{"compound": "Pt6Co5Cr", "space_group": "Immm, orthorhombic", "method": "r2SCAN", "Bader volume averaged over Cr sites [Å³]": 9.4, "Bader volume averaged over Co sites [Å³]": 10.2, "Bader volume averaged over Pt sites [Å³]": 17.1}
{"compound": "RuLa2Sr", "space_group": "R3m, rhombohedral", "method": "r2SCAN", "Bader volume averaged over La sites [Å³]": 34.9, "Bader volume averaged over Ru sites [Å³]": 33.4}
{"compound": "CoNiAg2F7", "space_group": "Imma, orthorhombic", "method": "r2SCAN+U", "Bader volume averaged over Ag sites [Å³]": 18.9, "Bader volume averaged over Ni sites [Å³]": 8.5, "Bader volume averaged over Co sites [Å³]": 7.4, "Bader volume averaged over F sites [Å³]": 12.6}
{"compound": "NpK3Sb3Se8", "space_group": "R-3m, rhombohedral", "method": "r2SCAN+rVV10", "Bader volume averaged over K sites [Å³]": 22.2, "Bader volume averaged over Np sites [Å³]": 20.4, "Bader volume averaged over Sb sites [Å³]": 22.3, "Bader volume averaged over Se sites [Å³]": 37.0}
{"compound": "CsPuAu2Sb2", "space_group": "P-3m1", "method": "r2SCAN+rVV10", "Bader volume averaged over Cs sites [Å³]": 39.7, "Bader volume averaged over Pu sites [Å³]": 21.7, "Bader volume averaged over Au sites [Å³]": 28.3, "Bader volume averaged over Sb sites [Å³]": 32.7}
{"compound": "UCe2Tl3Se6", "space_group": "C2/m, monoclinic", "method": "r2SCAN+rVV10", "Bader volume averaged over Tl sites [Å³]": 31.7, "Bader volume averaged over Ce sites [Å³]": 21.5, "Bader volume averaged over U sites [Å³]": 22.6, "Bader volume averaged over Se sites [Å³]": 34.6}
{"compound": "U3AgCs2S8", "space_group": "Cm, monoclinic", "method": "r2SCAN+rVV10", "Bader volume averaged over Cs sites [Å³]": 39.0, "Bader volume averaged over Ag sites [Å³]": 20.3, "Bader volume averaged over U sites [Å³]": 19.2, "Bader volume averaged over S sites [Å³]": 31.9}
{"compound": "Pt5NiSb", "space_group": "P4/mmm, tetragonal", "method": "r2SCAN", "Bader volume averaged over Ni sites [Å³]": 10.1, "Bader volume averaged over Pt sites [Å³]": 17.7, "Bader volume averaged over Sb sites [Å³]": 16.8}